Calculated properties

Compound & Case & Theory & Remark & Initial-state Zn 1s binding-energy shift (relative to its element's mean in the defect-free film) [eV] & Initial-state Zn 1s binding-energy shift (relative to the same atom without the defect) [eV] \\
\hline
low-density a-InGaZnO$_4$ model with ρ = 4.75 g·cm⁻³ & Zn atom (bonded to 4 O; 3.50 Å from the defect) at interstitial H (charge -1; as a hydroxyl; nearest metals Zn at 2.6 Å, Zn at 2.6 Å, In at 2.7 Å, Ga at 2.8 Å and Ga at 3.1 Å) & r2SCAN & not checked against measurements; a learned potential made the glass; metals trap two of the electrons, and in HSE06 such forms are almost never as stable as charge +1; without the cell's charged background, about 0.2 eV higher per unit of positive charge; with the core hole its sign may differ & -0.44 & 0.09 \\
amorphous oxide of In and Zn in the atomic ratio 1:1 & Zn atom (bonded to 4 O; 3.04 Å from the defect) at an O vacancy holding two H (charge 0; as two H on metals; the missing O was bonded to 4 In; nearest metals In at 2.1 Å, In at 2.2 Å, In at 2.2 Å, In at 2.3 Å and Zn at 3.5 Å) & r2SCAN & not checked against measurements; a learned potential made the glass; with the core hole its sign may differ & 0.15 & 0.09 \\